DFT results

| Formula | System | Theory | Remark | Common logarithm of the rate constant in s⁻¹ for the adsorbed reactant to cross the barrier at 100 °C | Common logarithm of the rate constant in s⁻¹ for the adsorbed reactant to cross the barrier at 200 °C | Common logarithm of the rate constant in s⁻¹ for the adsorbed reactant to cross the barrier at 300 °C | Common logarithm of the rate constant in s⁻¹ for the adsorbed reactant to cross the barrier at 400 °C |
|---|---|---|---|---|---|---|---|
| α-cristobalite SiO2(101) with 4.9 single silanols per nm² | reaction O-SbCl2* + Te(SiMe3)2 → O-SbCl(Te(SiMe3))* + SiMe3Cl (ligand swap with a co-reactant; following O-H* + SbCl3 → O-SbCl2* + HCl; the grafted Sb is bonded to one O of the surface), 1.63 nm² cell | transition-state theory on rev-vdW-DF2//r2SCAN+rVV10 | not checked against measurements | 0.4 | 2.8 | 4.3 | 5.4 |